DFT results

We ran r2SCAN on HSE06 geometries on Cr on Ga's site in InGaZnO4 (P2/m) (Ga and Zn ordered in rows, charge +1, spin 1, about Cs symmetry) and found that its net spin on all the Cr atoms is 1.90 electrons, its net spin on all the Ga atoms is 0.01 electrons, its net spin on all the In atoms is 0.01 electrons, its net spin on all the O atoms is 0.08 electrons and its net spin on all the Zn atoms is 0.00 electrons.